{"formula": "TiO2 (anatase, 8 f.u.) with Ti partially replaced by 4 Sc and 4 Sb", "case": "energetically most favorable arrangement found, stress-free (I-4m2), referred to the ideal anatase cell with a ≤ b", "xc": "PBEsol on r2SCAN+rVV10 geometries", "remark": "this method missed its lab check", "optical permittivity along a": 4.16, "optical permittivity along b": 4.16, "optical permittivity along c": 4.08}
{"formula": "bare (110) face of tungsten", "case": "reaction HfCp(NMe2)3 → C11H22HfN3* + H* (by C-H scission; HfCp(NMe2)3 = (cyclopentadienyl)tris(dimethylamido)hafnium) at a full inhibitor layer of thiophene (bound by thiophene → C4H4S*; 2.7 per nm²), in-plane cell area 1.48 nm², pressure of the gas 10 Pa", "xc": "transition-state theory on r2SCAN+rVV10", "remark": "not checked against measurements; with estimated vibrations", "Arrhenius activation energy of the reaction from the adsorbed state (250 °C) [eV]": 1.00, "log10 of the prefactor of the reaction from the adsorbed state in s⁻¹ (250 °C)": 8.2, "log10 of the rate constant of the reaction from the adsorbed state in s⁻¹ (250 °C)": -1.5, "log10 of the reaction probability per collision (250 °C)": -11.7}
{"formula": "BF3 adsorbed on bare cubic TaN(100), distorted", "case": "coverage 0.65 per nm², intact", "xc": "rev-vdW-DF2", "remark": "the thin slab distorts; the surface is metastable, as it has a lower form", "shortest bond from adsorbate B to surface N [Å]": 1.51}
{"formula": "HF adsorbed on clean Si(100)-(2×2), primitive cell, buckled dimers", "case": "associative (non-dissociative) adsorption at 0.85 nm⁻²", "xc": "r2SCAN+rVV10", "remark": "this method missed its lab check; at best metastable, as a reacted form is lower in r2SCAN+rVV10", "adsorption energy (negative if bound) [eV]": -0.35}
{"formula": "SiClCH3 adsorbate on the Ni/Si-terminated NiSi(111) facet", "xc": "optB88-vdW//rev-vdW-DF2", "remark": "the same calculation in rev-vdW-DF2 missed its lab check", "formation energy (against CH4(g), SiH4(g), HCl(g) and H2(g)) [eV]": -1.61}
{"formula": "gas-phase reaction Si(NCO)4 + H2O → Si(NCO)3(OH) + HNCO", "xc": "ωB97M-V//PBE0-D3(BJ)", "remark": "not checked against measurements", "reaction enthalpy at 298 K [kJ/mol]": -16.5, "Gibbs energy of reaction at 298 K and 1 bar [kJ/mol]": -26, "Gibbs energy of reaction at 500 K and 1 bar [kJ/mol]": -35, "Gibbs energy of reaction at 700 K and 1 bar [kJ/mol]": -44}
{"formula": "monoclinic HZO", "sg": "#7", "case": "O vacancy defect, polar orthorhombic phase, Hf and Zr in alternate (001) planes, charge +2, on the O site with 2 Hf at 2.04 to 2.14 Å and 1 Zr at 2.17 Å, atom: Hf with 6 O at 2.04 to 2.17 Å, 2.3 Å from the defect", "xc": "r2SCAN ΔSCF", "remark": "such values missed their lab check, which had only other elements; the frozen core may make Hf's shifts 10 to 20% too large", "core-level Hf 4f binding-energy shift (relative to the perfect crystal) [eV]": 0.47, "initial-state part of the Hf 4f shift (relative to the perfect crystal) [eV]": 0.48, "final-state (screening) part of the Hf 4f shift (relative to the perfect crystal) [eV]": -0.01}
{"formula": "pair of neutral Ni and Pb atoms in vacuum", "case": "screened-to-unscreened ratio of the internuclear potential, for the lowest state found", "xc": "scalar-relativistic r2SCAN", "remark": "not checked against measurements; lacks spin-orbit coupling, which matters here", "screening function (1.6 Å apart)": 0.000523, "screening function (1.8 Å apart)": 0.000131, "screening function (2 Å apart)": -5.43e-05, "screening function (2.2 Å apart)": -0.000136}
{"formula": "SiH2FBr⁺ → SiHFBr⁺ + H (gas phase)", "xc": "ωB97M-V//ωB97X-D3(BJ)", "remark": "not checked against measurements", "dissociation energy at 0 K [eV]": 1.00}
{"formula": "wurtzite aluminum nitride", "sg": "#186", "case": "Mn at the Al position, q = +2, S = 2/2, without phonon–carrier scattering, orientational average", "xc": "PBEsol (partly with r2SCAN force constants) + T-matrix and Boltzmann transport", "remark": "the same calculation in r2SCAN missed its lab check on dopants that give free carriers; the defect's scattering is probably a little low; leaves out scattering by the defect's spin or reorientation", "lattice thermal conductivity at 300 K (1e17 defects/cm³) [W/(m K)]": 312, "lattice thermal conductivity at 300 K (1e18 defects/cm³) [W/(m K)]": 309, "lattice thermal conductivity at 300 K (1e19 defects/cm³) [W/(m K)]": 280, "lattice thermal conductivity at 300 K (1e20 defects/cm³) [W/(m K)]": 172, "lattice thermal conductivity at 300 K (1e21 defects/cm³) [W/(m K)]": 67.5}
{"formula": "bare Cu(111)", "case": "reaction [CHO2]* + Hf(NMe2)4 → NMe2* + [CHO2]Hf(NMe2)3* (Hf(NMe2)4 = tetrakis(dimethylamido)hafnium) at a full inhibitor layer of HCOOH (bound by HCOOH → CHO2* + ½ H2; 6.7 per nm²), 1.48 nm² cell", "xc": "r2SCAN+rVV10", "remark": "not checked against measurements; other bonds change too", "reaction energy (from the separated reactants to the adsorbed products) [eV]": -1.24}
{"formula": "an isolated pair of neutral H and Ne atoms", "case": "lowest electronic state found, relative to the separate atoms", "xc": "scalar-relativistic PBE0", "remark": "not checked against measurements", "interaction energy (0.25 Å apart) [eV]": 168.3, "interaction energy (0.3 Å apart) [eV]": 109.5, "interaction energy (0.35 Å apart) [eV]": 73.20, "interaction energy (0.4 Å apart) [eV]": 50.08, "interaction energy (0.45 Å apart) [eV]": 35.04, "interaction energy (0.5 Å apart) [eV]": 25.08}
{"formula": "gaseous W(NtBu)2⁻", "case": "doublet, anion of: bis(tert-butylimido)tungsten", "xc": "r2SCAN-D4//ωB97X-D3(BJ)", "electronic energy of the quartet relative to the doublet [eV]": 0.18}
{"formula": "Al(N(CH3)2)2Cp adsorbed on Al-terminated Al3Ta(110)", "xc": "RPBE//rev-vdW-DF2", "remark": "the same calculation in rev-vdW-DF2 missed its lab check", "formation energy (against Al(N(CH3)2)2Cp(g)) [eV]": -1.03, "formation energy (against Al(s), CH4(g), NH3(g) and H2(g)) [eV]": 9.93}
{"formula": "gas-phase reaction CH3CH(CH3)NCH2 → CH3CHNCH2 + CH3", "xc": "optB88-vdW//PBE0-D3(BJ)", "remark": "not checked against measurements", "reaction enthalpy at 298 K [kJ/mol]": 291.4}
{"formula": "uncovered Mo(110) substrate", "case": "one impact of a neutral 35 eV Ar atom, incident along the normal, on a line that passes 0.87 Å from Mo at the top and 0.84 Å from Mo 2.1 Å below the top, slab at 0 K, at the moment of the greatest force on the projectile", "xc": "PBEsol on r2SCAN geometries", "remark": "not checked against measurements; one trajectory, not a mean", "potential energy (relative to the slab at rest and the projectile far away) [eV]": 18.16}